{"compound": "trigonal NaAgGeF6", "space_group": "P-31c", "method": "HSE", "volume per atom [A^3/atom]": 15}
{"compound": "CdSiP2 chalcopyrite", "method": "r²SCAN+rVV10", "volume per atom [A^3/atom]": 21}
{"compound": "rhombohedral NiTe", "space_group": "R3m", "method": "r²SCAN", "modulus of rigidity [GPa]": 47, "elastic modulus [GPa]": 120}
{"compound": "AgMg2InTe4", "space_group": "I-42m", "method": "r²SCAN+rVV10", "magnetization M [Bohr magnetons per atom]": 0.0}